First-principles data

compound & system & functional & remark & result \\
\hline
two-HF pathway for Si–N cleavage of the silicon nitride model cluster Si(NH$_{2}$)(OH)$_{2}$-N(SiH$_{3}$)$_{2}$ in water & 3 further explicit waters, etchant at 1 mol/L, its parts already together, associative path & r2SCAN-D4/SMD//B3LYP-D4 & this method missed its lab check & relative Gibbs energy of the pre-reactive complex (25 °C, separated reactants as zero) -15.6 kJ/mol; Gibbs free energy of the first transition state (Si-F bond formation) relative to the separated reactants at 25 °C 6.6 kJ/mol; relative free energy ΔG of the adduct IM1 at 25 °C (separated reactants taken as zero) -33.3 kJ/mol; free energy of the Si–F bond-forming/H-transfer transition state TS2 at 25 °C relative to the reactants at infinite separation -3.6 kJ/mol; Gibbs free energy change from the separated reactants to the second intermediate, an adduct, at 25 °C -22.1 kJ/mol; ΔG(TS3, 2 H transfers) vs. separated reactants at 25 °C -21.6 kJ/mol \\
wet-etch step in which aqueous OH⁻ breaks the Si-N bond of the SiBN cluster model SiF$_{3}$-NHBH$_{2}$ & 3 further explicit waters, etchant at 1 mol/L, associative path & r2SCAN-D4/SMD//B3LYP-D4 & this method missed its lab check & relative Gibbs energy of the pre-reactive complex (25 °C, separated reactants as zero) 24.6 kJ/mol; ΔG‡(TS1) vs. separated reactants (Si–O formation + H transfer, 25 °C) 31.6 kJ/mol; ΔG(separated reactants → intermediate adduct) at 25 °C -71.6 kJ/mol; Gibbs energy change from the separated reactants to transition state 2 (Si–N bond scission accompanied by 2 hydrogen transfers) at 25 °C 11.9 kJ/mol; ΔG of the product complex vs. separated reactants (25 °C) -118.5 kJ/mol \\
the aqueous cleavage of the Si-Si bond of SiH(OH)-Si on an edge of a ten-atom cage cut from silicon and capped with H, as on a (100) face (a cluster model of silicon) by water (helped by H3PO4) & 3 further explicit waters, etchant at 1 mol/L, associative path & ωB97M-V/C-PCM//B3LYP-D4 & this method missed its lab check & relative Gibbs energy of the pre-reactive complex (25 °C, separated reactants as zero) 18.0 kJ/mol; relative free energy ΔG of the adduct IM1 at 25 °C (separated reactants taken as zero) 100.4 kJ/mol; ΔG‡ of TS2 (Si–Si scission, 25 °C) measured from the separated reactants 106.0 kJ/mol; free energy of intermediate 2, with the bond cleaved and a new group on the centre, relative to the isolated reactants at 25 °C 82.8 kJ/mol; ΔG(TS3, 2 H transfers) vs. separated reactants at 25 °C 81.9 kJ/mol; ΔG of the product complex vs. separated reactants (25 °C) -52.7 kJ/mol \\
Ge–Si bond oxidation in Ge(OH)$_{3}$-SiH$_{3}$ (SiGe model cluster) by aqueous ClO⁻ & 3 further explicit waters, etchant at 1 mol/L, multistep oxidation & PBE0-D3(BJ)/SMD//B3LYP-D4 & this method missed its lab check & relative Gibbs energy of the pre-reactive complex (25 °C, separated reactants as zero) 20.3 kJ/mol; Gibbs free energy of the first transition state (Si-O bond formation) relative to the separated reactants at 25 °C 28.9 kJ/mol; ΔG(INT) vs. separated reactants (bond intact, 25 °C) 21.4 kJ/mol; Gibbs energy of the second transition state relative to the separated reactants (Ge-O forms, Ge-Si breaks and O-Cl breaks, 25 °C) 33.5 kJ/mol; ΔG of the product complex vs. separated reactants (25 °C) -401.6 kJ/mol \\